formula, space group, system, theory, D(E) averaged from about 0.4 eV below to about 0.4 eV above E_F [states/eV per atom]
TiTaSi2, P-6m2, "Al_Si defect, 1 in 18", DFT-PBEsol, 0.497
Si4C3Ge, Pmm2, "Ga_Si defect (next to 2 C), 1 in 16", DFT-r2SCAN, 0.070
SnMoSe4, P-6m2, "As_Se defect (next to 3 Mo), 1 in 16", DFT (LDA), 0.303
NaTh3, Pm-3m, "Y_Na defect, 1 in 8", DFT-PBEsol, 1.473
ScInGa2Se6, P-3m1, "Ga_Sc^0 defect, 40-atom cell", DFT (LDA), 0.290
Si3C2, R3m, -, GFN1-xTB (tight binding), 0.114
SrCu2O3, Cmmm, "V_Sr^0 defect, 36-atom cell", DFT-PBEsol, 0.310
Y3Au2, P4/mbm, "neutral Y vacancy (14-fold site), 30-atom cell", DFT-PBEsol, 1.021